Simulation summary

Within DFT-r2SCAN, Ir₂Rh₆Mo [C2/m] is found to have a R(450 nm) of 73 %, a R(550 nm) of 76 %, a R(633 nm) of 77 % and a R(650 nm) of 77 %.